formula	space group	functional	electronic density of states N(EF) with SO coupling [per eV per atom]
CaRhSb	Pnma	r²SCAN	0.57